Computed values

At the optB86b-vdW level, Al2N5Sc3 [I4/mmm] (remark: doubtful: the gap is so narrow that the bands may be crossed or inverted) shows a calculated E_g^dir of 0.103 eV. According to GGA-PBE, LiSiNO [Pca21] (-1.2% uniaxial strain along [010]) has a harmonic mean of the directional hole effective masses of 2.207 mₑ, a strain energy of 0.697 meV/atom and a uniaxial stress (tension positive) of -1.877 GPa. According to WC, MgZn3O4 [Amm2] has a formation energy of -1.90 eV/atom. At the PET-OMat-S (machine-learned potential) level, AsGaPSb [Pmm2] shows a lowest Γ-point phonon frequency excluding acoustic modes (imaginary reported as negative) of 63.39 cm^-1. At the PW91 level, Mg6STe5 [Cm] shows a calculated E_g^dir of 1.992 eV. At the MACE-MPA-0 (machine-learned potential) level, InNa2O4Sc [P-3m1] shows a lowest Γ-point phonon frequency excluding acoustic modes (imaginary reported as negative) of -96.84 cm^-1. At the GGA-PBE level, Ge2Si2TaTi3 [Pmmm] (-3% (100) biaxial strain) (remark: doubtful: the average over energy may be far from the value at the Fermi level itself, and can even change the other way) shows an electronic DOS in a window of about ±0.2 eV centered on the Fermi energy of 0.593 states/eV per atom. According to MACE-MPA-0 (machine-learned potential), FeMnNi4Pt2 [C2/m] has a volume of 12.7 A^3/atom.